DFT results

| crystal | space group | method | plasma frequency [eV] | rms Fermi velocity [×10⁵ m/s] | resistivity times mean free path [×10⁻¹⁶ Ω m²] | lowest plasma frequency [eV] | highest plasma frequency [eV] | resistivity times mean free path along best axis [×10⁻¹⁶ Ω m²] |
|---|---|---|---|---|---|---|---|---|
| La2Rh5Cu5 | Pmmm | r2SCAN | 3.28 | 3.33 | 16.7 | 2.22 | 3.71 | 12.1 |